Task: estimate the B2GP-PLYP-D3(BJ)//ωB97X-D3(BJ) result for the gas-phase electron-impact dissociative ionization e + GeBrI₂ → GeBrI⁺ + I + 2e (remark: not checked against measurements).
Answer: minimum energy thermochemically required for the reaction at 0 K 10.22 eV

Task: estimate the PBE0-D3(BJ)//ωB97X-D3(BJ) result for the gas-phase ion-pair formation e⁻ + nBuOH → CH2CH2OH⁺ (rearranged) + C2H5⁻ + e⁻ (parent molecule: 1-butanol) (remark: not checked against measurements).
Answer: minimum energy thermochemically required for the reaction at 0 K 10.38 eV

Task: estimate the r2SCAN-D4//ωB97X-D3(BJ) result for O⁺ fragment ion production via e⁻ + Co(O)H → CoH + O⁺ + 2e⁻ in the gas phase (remark: not checked against measurements).
Answer: minimum energy thermochemically required for the reaction at 0 K 18.11 eV

Task: estimate the B2GP-PLYP-D3(BJ)//ωB97X-D3(BJ) result for F atom elimination from CrF₅ upon gas-phase electron capture to leave the CrF₄⁻ anion (remark: not checked against measurements).
Answer: minimum energy thermochemically required for the reaction at 0 K -1.80 eV